DFT results

Compound, System, Theory, Remark, Shortest Cu-Cu bond distance [Å], Upper end of the Cu–Cu bond-length range [Å], Length of the Cu-Br bond to the adsorbed species [Å]
bare Cu(111), "surface Cu atom (bonded to 9 Cu, and to Br of the adsorbate; level with the adsorbate-free surface's top heavy atom; one of 4 alike) beside reacted BBr3 (split into BBr2 (on Cu) and Br (on Cu)), coverage 1.14 per nm²", r²SCAN+rVV10, other products may be lower, 2.50, 2.58, 2.54